Simulation summary

Within vdW-DF2, TiFe$_{2}$Al in P4/mmm, no. 123 (-1.5% (100) biaxial strain) is found to have a lowest optical phonon at the zone centre (negative if imaginary) of 183.5 cm⁻¹. CdCoO$_{2}$ in P4/mmm, no. 123 was studied in DFT-PBEsol, where its lowest optical phonon at the zone centre (negative if imaginary) equals -164.9 cm⁻¹.